According to r2SCAN meta-GGA, La2Pd6SnB (space group R-3m) has a quadrupole coupling size (Pd) of 165 MHz, a highest NQR line (Pd) of 48.2 MHz, a field gradient Vzz (Sn) of -10.3 ×10²¹ V/m², a field gradient's asymmetry (Sn) of 0.00, a field gradient Vzz (B) of -0.08 ×10²¹ V/m² and a field gradient's asymmetry (B) of 0.00.